Computed values

Within GGA-PBEsol, SnCo₂Au in P6̄m2 (spins alternating (10-10) planes) is found to have a calculated E_g of 0.00 eV.